{"formula": "α-cristobalite SiO2(101) with 4.9 single silanols per nm²", "case": "gain peak (mostly the umbrella of CH3 bonded to In) in the infrared difference spectrum (after less before, reacting groups only, field normal to the surface, 20 cm-1 line width) of the step O-H* + InMe3 → O-InMe2* + CH4, 1.6 nm² cell", "xc": "r2SCAN+rVV10", "remark": "such values missed their lab check in r2SCAN+rVV10; the product may have lower forms", "harmonic wavenumber [cm-1]": 1190}
{"formula": "amorphous InGaZnO4 of low density (5.53 g/cm³)", "case": "Ga atom (with a share of the trapped electrons; neighbours O at 1.84, 1.84, 1.86 and 1.89 Å; nearest metal Ga at 2.70 Å; 2.25 Å from the defect) at an O vacancy (charge 0; the missing O was bonded to 1 In, 1 Ga and 2 Zn; nearest metals In at 1.9 Å, Zn at 2.0 Å, Zn at 2.2 Å, Ga at 2.3 Å and Zn at 3.6 Å)", "xc": "DFT (r2SCAN)", "remark": "such values missed their lab check; a learned potential made the glass; the sign means little, as η is near 1", "quadrupole coupling C_Q of ⁷¹Ga [MHz]": 17.3, "field-gradient asymmetry η": 0.87}
{"formula": "bare Ru(0001) surface", "case": "F atom (bonded to Hf) of intact adsorbed HfF4, areal coverage of 0.99 per square nanometer", "xc": "PBEsol ΔSCF on r2SCAN+rVV10 geometries", "remark": "its lab check passed, but had no case like this", "core-level F 1s binding energy (from the Fermi level, calibrated to one measured line) [eV]": 684.32}
{"formula": "the gas-phase ion-pair formation e⁻ + RuBr3 → RuBr2⁺ + Br⁻ + e⁻", "xc": "CCSD(T)//ωB97X-D3(BJ)", "remark": "not checked against measurements; a ground state's spin is unsure", "thermochemical threshold energy at 0 K [eV]": 8.03}
{"formula": "CH2 adsorbed on Si(100)-(2×1), with one Cl on each dimer atom", "case": "coverage 0.85 per nm², intact", "xc": "rev-vdW-DF2//r2SCAN+rVV10", "remark": "not checked against measurements; distant slab atoms move, so it may depend on the cell's size; at best metastable, as a reacted form is lower in r2SCAN+rVV10", "adsorption energy (negative if bound) [eV]": -2.05}
{"formula": "CH3OH(ads) → CH2OH(ads) + H(ads) on Mo(110) at a Br precoverage of 6.2 nm⁻²", "case": "slab area 1.12 × 10⁻¹⁴ cm² per cell", "xc": "rev-vdW-DF2", "C-H distance in the transition state (breaking bond) [Å]": 1.48, "magnitude of the transition state's imaginary frequency (rigid slab) [cm-1]": 1111, "net Bader charge on the adsorbate in the transition state [e]": -0.32, "zero-point correction to the forward barrier [eV]": -0.16}
{"formula": "aqueous cleavage of the Si-O bond of Si(OPO(OH)2)(OSiH3)2-OSiH3 (a cluster model of SiO2) by OH⁻", "case": "3 added explicit waters, c(etchant) = 1 mol/L, along the associative path", "xc": "r2SCAN-D4/SMD//B3LYP-D4", "remark": "this method missed its lab check", "Gibbs energy of the reactant complex relative to the separated reactants (25 °C) [kJ/mol]": -84.4, "Gibbs energy of the first transition state relative to the separated reactants (Si-O forms and H transfer, 25 °C) [kJ/mol]": -55.0, "Gibbs energy of the intermediate relative to the separated reactants (adduct, 25 °C) [kJ/mol]": -60.9, "Gibbs energy of the second transition state relative to the separated reactants (Si-O breaks and H transfer, 25 °C) [kJ/mol]": -45.6, "Gibbs energy of the product complex relative to the separated reactants (25 °C) [kJ/mol]": -87.0}
{"formula": "O interstitial in 2:1:2 (In:Ga:Zn) amorphous In-Ga-Zn oxide", "case": "charge 0, as a peroxide ion, with O bonded to Ga at 1.98 Å, In at 2.24 Å, and O bonded to Zn at 1.95 Å, Zn at 1.99 Å", "xc": "DFT (r2SCAN)", "remark": "a learned potential made the glass", "O-O bond length [Å]": 1.487, "highest harmonic wavenumber of the defect's atoms, with the host held [cm-1]": 872, "mean Bader charge of that O [e]": -0.72}